RPBE//rev-vdW-DF2 gives the reaction SiHCl3* → SiCl3* + H* on Si-terminated tetragonal MoSi2(112) precovered with 3.6 (Cp) per nm² (1.65 nm² cell) (remark: the barrier may be too high, as the path starts above the reactants' lowest state; the layer rearranges into a higher form than its reference, and a lower one may exist; the search may have missed a lower arrangement of the layer; the barrier may be too low, as DFT didn't follow the whole path; the reactant is unbound in this method, so this means little) a transition-state energy relative to the adsorbed reactant of 2.39 eV.

RPBE//rev-vdW-DF2 gives SiHCl$_3$(ads) → SiCl$_3$(ads) + H(ads) on Mo$_3$Si(110) (Si termination, O precoverage 16.3 nm⁻²) (1.35 nm² cell) (remark: the surface itself rearranges; the layer rearranges into a lower form than its reference; counts from the reactant's rearranged layer; the top may be too high, as its layer is in a higher form than the reactant's; the search may have missed a lower arrangement of the layer; may include a further rebuilding of the surface; only an estimate, as no saddle converged; the reactant is unbound in this method, so this means little) a transition-state energy relative to the adsorbed reactant of 1.48 eV.

optB88-vdW//rev-vdW-DF2 gives the splitting of surface-bound CH$_3$CH$_2$OH into surface-bound CH$_3$CHOH and one hydrogen adatom on rhodium (111) precovered with methylcyclopentadienyl at an areal density of 1.9 nm⁻² (1.57 nm² cell) (remark: the same calculation in rev-vdW-DF2 missed its lab check on clean surfaces' barriers) a transition-state energy relative to the adsorbed reactant of 0.76 eV and a reverse activation barrier from the separately adsorbed products of 0.76 eV.

optB88-vdW//rev-vdW-DF2 predicts that the reaction Ni(tmeda)Cl2* → NiCl2* + tmeda* on Ni(111) (tmeda: tetramethylethylenediamine) (remark: the same calculation in rev-vdW-DF2 missed its lab check; the barrier may be far too high, as the path may not begin at the reactant's lowest pose; it probably has a faster way to split; only an estimate, as no saddle converged) has a transition-state energy relative to the adsorbed reactant of 0.35 eV and a transition-state energy relative to the gas-phase reactant of -2.00 eV.

rev-vdW-DF2 predicts that the elementary step SiHCl$_3$* → SiHCl$_2$* + Cl* on the Si-terminated (111) surface of NiSi$_2$ at a preadsorbed Si coverage of 15.6 nm⁻² (1.15 nm² cell) (remark: this method missed its lab check on clean surfaces' barriers; the saddle is mainly another motion than the bond's breaking) has a transition-state energy relative to the adsorbed reactant of 0.42 eV, a transition-state energy relative to the gas-phase reactant of 0.07 eV and an E$_{TS}$(covered) − E$_{TS}$(clean), both relative to the gas phase of -0.03 eV.

RPBE//rev-vdW-DF2 gives the elementary step COOH* → CO* + OH* over Al/Cu-terminated η2-CuAl(001) with lattice axes ordered b < c < a a transition-state energy relative to the adsorbed reactant of 0.79 eV.

r2SCAN+rVV10//rev-vdW-DF2 predicts that Ti(CH$_3$)Cl$_2$(ads) → TiCl$_2$(ads) + CH$_3$(ads) on C54-TiSi$_2$(131), Si/Ti-terminated, Miller indices referred to axes a < b < c (remark: the same calculation in rev-vdW-DF2 missed its lab check) has a transition-state energy relative to the adsorbed reactant of 0.33 eV.

optB88-vdW//rev-vdW-DF2 predicts that the reaction AlH2(EtCp)* → AlH(EtCp)* + H* on Al-terminated Ni2Al3(10-11) (remark: the same calculation in rev-vdW-DF2 missed its lab check; an adsorbate's ring lies on the surface, and has nearly left its metal) has a transition-state energy relative to the adsorbed reactant of 0.35 eV.